Mo4Nb, (010) film, approximately 9 Å thick, {110} in cubic notation; DFT-LDA; average DOS within approximately ±0.2 eV of the Fermi level 0.854 states/eV per atom
HgSnCs2Br6 [R-3]; GGA-PBEsol; volume 36 Å³ per atom
In2PAs(11-20) surface [P-6m2], 9.7 Å thick film; PET-MAD-S 1.6 (machine-learned potential); E_surf 0.5 J/m2
Ni2Pd3(010) surface [C2/c], 13.1 Å thick film; r²SCAN; average DOS within approximately ±0.2 eV of the Fermi level 0.802 states/eV per atom; spin polarization near EF -59.01 %; largest on-site spin moment 1.154 μB
Nb5TiC3 [R3], point defect Vac(C)^{0}, 36-atom supercell, referenced to the pure elements; r²SCAN; formation enthalpy 2.9 eV
Zn [R-3m]; WC; average DOS within approximately ±0.4 eV of the Fermi level 0.264 states/eV per atom
Ga2RaSiSe6 [P1], point defect H(i)^{0}, calculated in a cell of 30 atoms; r²SCAN0 (remark: doubtful); theoretical largest eigenvalue gap in the neighborhood of the Fermi level 2.635 eV
BiIn3Te6, neutral In vacancy (5-fold site) in a sheet, 40-atom cell; GGA-PBEsol (remark: doubtful: the cells may differ in a second way, such as a distortion that only some of them made, so their differences needn't come from the stated change); theoretical largest eigenvalue gap in the neighborhood of the Fermi level 0.458 eV